DFT results

formula	system	theory	shortest Ru–Ru bond length [Å]	largest bonded Ru–Ru distance [Å]	bond length between surface Ru and adsorbate Cl [Å]
Ru(0001), with a quarter layer of O in hcp hollows (2×2)	surface Ru atom (bonded to 9 Ru, and to Cl of the adsorbate; 1.2 Å below the adsorbate-free surface's top heavy atom; one of 2 alike) beside intact adsorbed AlMeCl2, coverage 0.99 per nm²	r2SCAN+rVV10	2.58	2.74	2.64